DFT results

Compound, Space group, Method, Remark, Formation energy [eV/atom]
In9AlGa2Se12, P31m, vdW-DF2, doubtful: it includes the strain energy of another functional's geometry, -0.50
ordered HfSe0.75S1.25, Cm, BLYP, doubtful: it includes the strain energy of another functional's geometry, -1.57
ordered TiSi0.5Ge0.5, C2/m, DFT (PBE), -, -0.50
Sb6STe8, C2/m, PET-OMat-S+D3(BJ) (machine-learned potential), -, -0.15
L11 PtAg, R-3m, DFT (PBE), -, -0.04
B12Ge2C, Cm, DFT (PBEsol), -, 0.13
Sc2InAlN4, R-3m, DFT (LDA), doubtful: it includes the strain energy of another functional's geometry, -1.70
PtNiSi2, Pmn2_1, DFT (PBEsol), -, -0.65